Simulation summary

| crystal | system | theory | remark | O 1s binding energy shift in the initial-state approximation, relative to the O mean in the pristine film [eV] | initial-state O 1s core-level shift (CLS) from the same atom's binding energy in the pristine structure [eV] |
|---|---|---|---|---|---|
| amorphous InGaZnO4 of low density (4.75 g/cm³) | O atom (bonded to 2 Ga and 1 Zn; 3.56 Å from the defect) at an O vacancy holding one H (charge -1; as H on metal; the missing O was bonded to 2 In, 1 Ga and 1 Zn; nearest metals Ga at 1.7 Å, Zn at 2.6 Å, In at 2.6 Å, In at 3.0 Å and Zn at 3.4 Å) | r2SCAN meta-GGA | not checked against measurements; a learned potential made the glass; it may ionize in a larger cell; metals trap two of the electrons, and in HSE06 such forms are almost never as stable as charge +1; includes a lasting rearrangement of the glass; without the cell's charged background, about 0.2 eV higher per unit of positive charge; with the core hole its sign may differ | 0.05 | -0.07 |